We ran HSE06+D3(BJ) on the point defect Sb_Pt in titanium platinum telluride TiPtTe₄ (space group P3̄m1, trigonal) (1 in 4) and found that its N(E) within ~0.4 eV of EF is 0.345 states/eV per atom.
We ran r2SCAN on YPt2Zn (space group P4/mmm) and found that its N(E) within ~0.4 eV of EF is 0.233 states/eV per atom.
When intermetallic Y₂Pt₅Cu₅ (space group Pmmm, orthorhombic) is calculated with v2-sregTM, the N(E) within ~0.4 eV of EF is 0.387 states/eV per atom.
We ran r2SCAN on the point defect B_C (site 4 of 8) in Ta₄MoSi₃C₈ (space group P3m1, trigonal) (1 in 24) and found that its N(E) within ~0.4 eV of EF is 0.389 states/eV per atom.
We ran HSE06 on the point defect Sr_Ba in barium iridium oxide Ba₂Ir₃O₉ (space group I23, cubic) (1 in 4) and found that its N(E) within ~0.4 eV of EF is 0.332 states/eV per atom.
We ran r2SCAN on the point defect P_As (next to 3 Hf and 3 Mn) in manganese hafnium arsenide MnHfAs₂ (space group P3̄m1, trigonal) (1 in 16) and found that its N(E) within ~0.4 eV of EF is 0.329 states/eV per atom, its spin polarisation near the Fermi level is 0.73 %, its M_tot per cell is 32.76 μB and its maximum atom-resolved spin moment is 4.115 μB.
We ran r2SCAN on the point defect v_Co⁰ (site 1 of 5) in intermetallic LaZrCo₁₀ (space group Pmmm, orthorhombic) (24-atom cell) and found that its N(E) within ~0.4 eV of EF is 0.934 states/eV per atom, its spin polarisation near the Fermi level is -62.87 %, its M_tot per cell is 27.78 μB and its maximum atom-resolved spin moment is 1.735 μB.
We ran r2SCAN on intermetallic Pt₂Co₃Ni₂Al₇ (space group P2/m, monoclinic) and found that its N(E) within ~0.4 eV of EF is 0.270 states/eV per atom, its spin polarisation near the Fermi level is 11.26 %, its maximum atom-resolved spin moment is 1.181 μB and its ΔH_mix relative to Pt₂Ni₅Al₇ (P2/m) and Pt₂Co₅Al₇ (P2/m) is -6.129 meV per atom.
We ran BLYP on the point defect v_Cr⁰ in chromium arsenide Cr₃As (space group Pm3̄n, cubic) (32-atom cell) and found that its N(E) within ~0.4 eV of EF is 0.862 states/eV per atom, its spin polarisation near the Fermi level is -0.50 %, its M_tot per cell is 0.740 μB and its maximum atom-resolved spin moment is 0.572 μB.
We ran r2SCAN+rVV10 on gamma-Ti₃O₅ (remark: doubtful: the average over energy may be far from the value at the Fermi level itself, and can even change the other way) and found that its N(E) within ~0.4 eV of EF is 0.659 states/eV per atom.
When the point defect Ga_Pt⁰ in magnesium platinum gallium oxide Mg₂PtGaO₆ (space group R3, rhombohedral) (40-atom cell) is calculated with BEEF-vdW (remark: doubtful: the average over energy may be far from the value at the Fermi level itself, and can even change the other way), the N(E) within ~0.4 eV of EF is 0.464 states/eV per atom.
We ran r2SCAN on intermetallic TiMo₅Pt₂ (space group P4̄m2, tetragonal) and found that its N(E) within ~0.4 eV of EF is 0.972 states/eV per atom.
When intermetallic Ti₂RhPdGa₂ (space group P6̄m2, hexagonal) is calculated with BEEF-vdW, the N(E) within ~0.4 eV of EF is 0.614 states/eV per atom.
When the strontium ruthenium iron germanide SrRuFeGe₂ (space group I4̄m2, tetragonal) is calculated with HSE06, the N(E) within ~0.4 eV of EF is 0.285 states/eV per atom, the spin polarisation near the Fermi level is 18.64 % and the maximum atom-resolved spin moment is 3.060 μB.
We ran PBEsol on the point defect v_Pt⁰ (site 2 of 3) in intermetallic WPt₅ (space group Cmmm, orthorhombic) (36-atom cell) and found that its N(E) within ~0.4 eV of EF is 0.858 states/eV per atom.
When the point defect Br_Te (site 3 of 6) in WMoSTe₃ (space group Pm, monoclinic) (1 in 12) is calculated with r2SCAN+D3(BJ), the N(E) within ~0.4 eV of EF is 0.302 states/eV per atom.
When intermetallic Be₁₇Zr₂ (space group R3̄m, rhombohedral) is calculated with vdW-DF3-opt1, the N(E) within ~0.4 eV of EF is 0.164 states/eV per atom.
We ran HISS on Ti substituting for Sc in ScZrCoGe2 (space group C2/m) (25% Ti) and found that its N(E) within ~0.4 eV of EF is 0.340 states/eV per atom.
When intermetallic MgScIrPt (space group P4mm, tetragonal) is calculated with HISS, the N(E) within ~0.4 eV of EF is 0.163 states/eV per atom.
When the point defect v_S⁰ in Zr₃N₂S (space group P6₃/mmc, hexagonal) (48-atom cell) is calculated with HSE06, the N(E) within ~0.4 eV of EF is 0.276 states/eV per atom.
We ran r2SCAN on the point defect Zn_Si in neptunium palladium silicide NpPd₂Si₂ (space group I4/mmm, tetragonal) (1 in 10) (remark: not the ground state) and found that its N(E) within ~0.4 eV of EF is 0.790 states/eV per atom, its spin polarisation near the Fermi level is 26.20 %, its M_tot per cell is 20.24 μB and its maximum atom-resolved spin moment is 3.752 μB.
We ran r2SCAN+D3(BJ)-ATM on the point defect Hᵢ⁰ in intermetallic CaCu₂Al (space group R3̄m, rhombohedral) (32-atom cell) and found that its N(E) within ~0.4 eV of EF is 0.395 states/eV per atom.
When Sn₅Ge₅Si₂ (space group Cm, monoclinic) is calculated with HSEsol, the N(E) within ~0.4 eV of EF is 0.037 states/eV per atom.
We ran AM05 on Sb substituting for Zr in AlB2-type ZrB2 (space group P6/mmm) (12.5% Sb) and found that its N(E) within ~0.4 eV of EF is 0.162 states/eV per atom.
When the point defect Zr_Hf in intermetallic Hf₂WCr₃ (space group R3̄m, rhombohedral) (12.5% Zr) is calculated with HSE06, the N(E) within ~0.4 eV of EF is 0.444 states/eV per atom.
We ran LDA on the point defect Zn_Al in barium tungsten aluminum oxide Ba₂WAlO₆ (space group Fm3̄m, cubic) (1 in 4) and found that its N(E) within ~0.4 eV of EF is 0.398 states/eV per atom.
When the point defect v_Mo⁰ (next to 4 Mo and 4 Nb) in intermetallic Nb₂Mo₃ (space group R3̄m, rhombohedral) (35-atom cell) is calculated with HSE06, the N(E) within ~0.4 eV of EF is 0.545 states/eV per atom.
When the point defect v_B⁰ in scandium rhodium boride Sc₂Rh₆B (space group Fm3̄m, cubic) (36-atom cell) is calculated with PBEsol, the N(E) within ~0.4 eV of EF is 0.796 states/eV per atom.
When the point defect Cu_Si⁰ (site 1 of 4) in lanthanum nickel copper silicide La₂NiCuSi₄ (space group Amm2, orthorhombic) (32-atom cell) is calculated with r2SCAN, the N(E) within ~0.4 eV of EF is 0.359 states/eV per atom.
We ran r2SCAN on the point defect Ba_Rb in rubidium copper fluoride RbCuF₃ (space group Cmmm, orthorhombic) (1 in 6) and found that its N(E) within ~0.4 eV of EF is 0.375 states/eV per atom.
We ran r2SCAN+rVV10 on Au substituting for Ni (site 2 of 3) in Y2Ni4ZnAs3 (space group C222) (1 in 12) and found that its N(E) within ~0.4 eV of EF is 0.492 states/eV per atom.
When P substituting for Se in Cu3AsSe4 (space group I-42m) (1 in 16) is calculated with r2SCAN, the N(E) within ~0.4 eV of EF is 0.354 states/eV per atom.